Formula  Space group  Method  Remark  Alloy formation enthalpy from the C222 parent compounds Si2GeO6 and GeC2O6 [meV per atom]
SiGeCO6  P2, No. 3  MACE-MPA-0 (machine-learned potential)  doubtful: the cell and its end members may not have kept one structure  -1.023